Calculated properties

At the DFT (LDA) level, Ge2Si3C3Sn2 (space group No. 156) (ε_biax = +0.5% in the (0001) plane) shows a density of states within about 0.2 eV of the Fermi level of 0.162 states/eV per atom.